Simulation summary

2H-Si0.5Ge0.5, +0.8% (10-10) biaxial strain; PBE; calculated bandgap energy 0.4 eV [measured: Si0.5Ge0.5 (alloy, amorphous): optical gap 1.43 eV (film, hydrogenated a-Si,Ge:H, about 50 at.% Ge, magnetron sputtered, Tauc plot)]
ordered GaP0.5As0.5 in Pmn21; GW (G₀W₀@PBEsol); calculated bandgap energy 1.8 eV [measured: GaP0.5As0.5 (alloy, F-43m): band gap 2.05 eV]
Zn2Pb in P63/mmc; optB86b-vdW; calculated bandgap energy 0.0 eV
MgTiO3 (magnesium titanium trioxide) in R-3, in the CdTiO3 lattice; HSEsol; calculated bandgap energy 5.0 eV [measured: unstrained MgTiO3 (R-3): band gap 3.7 eV (298 K)]